{"formula": "wurtzite GaN", "sg": "P63mc", "case": "Fe on Ga's site next to Mg on Ga's site, charge -1, spin 5/2, about Cs symmetry, nucleus: Fe with 4 N at 1.92 to 1.98 Å, part of the defect and with the most spin", "xc": "DD-PBE0 on HSE06 geometries", "remark": "transition-metal guests' couplings missed their lab check; the orbital term is left out, and may be large", "A_iso(⁵⁷Fe) [MHz]": -14.5, "⁵⁷Fe dipolar hyperfine parameter A_dip (A∥ = A_iso + 2A_dip) [MHz]": -0.15}
{"formula": "beta-gallium oxide", "case": "N-Fe pair (N_O–Fe_Ga), charge +1, spin 5/2, on the Ga site with 6 O at a mean 2.00 Å and the O site with 3 Ga at a mean 1.87 Å, about Cs symmetry, nucleus: Fe with 5 O at 1.94 to 2.13 Å and 1 N at 2.09 Å, part of the defect and with the most spin", "xc": "DD-PBE0 on HSE06 geometries", "remark": "transition-metal guests' couplings missed their lab check; the orbital term is left out, and may be large", "A_iso(⁵⁷Fe) [MHz]": -20.7, "⁵⁷Fe dipolar hyperfine parameter A_dip (A∥ = A_iso + 2A_dip) [MHz]": -0.26}